{"formula": "Cu2ZnSnS2Se2", "sg": "C2", "xc": "HISS", "volume [Å³ per atom]": 21.4}
{"formula": "SbInSe2Te", "sg": "Cm", "xc": "HSE06+D3(BJ)", "volume [Å³ per atom]": 26.5}